crystal	space group	system	theory	result
B-V2O5	C2/c	Rh substituting for V, 1 in 8	r2SCAN+D3(BJ)	net spin magnetic moment per cell 2 Bohr magnetons; largest atomic spin magnetic moment 0.774 Bohr magnetons
Ga2S2Te	No. 109	-	HSE06	calculated maximum bandgap in the neighbourhood of the Fermi energy 3.056 eV; calculated energy gap between occupied and unoccupied states 3.056 eV
CdMgP4Zn4	No. 12	-	r2SCAN	density ρ 4.887 g cm⁻³; average nearest-neighbor distance 2.482 Å; unit cell dimension a 14.82 Å; b-axis length 3.943 Å; lattice parameter c 6.829 Å; β (conventional cell) 117.3 °
B2GaP2Sb	No. 156	(11-20) slab, thickness t = 9.0 Å	HSEsol	calculated minimum direct energy gap 1.079 eV